Computed values

With rev-vdW-DF2//r2SCAN+rVV10, we obtain for the etch step (*Si)SiCl3 + HCl(g) → *SiH + SiCl4(g) (HCl breaking the last Si-Si back bond; once the site has reacted with 2 HCl) on Si(111):Cl with one Cl per top Si (1.15 nm^2 surface supercell) (remark: not checked against measurements; includes the strain of a crowded layer) an initial-state adsorption energy E_ads (negative values indicate binding) of -0.15 eV and a reaction energy from the separated reactants to the separated products of -2.61 eV.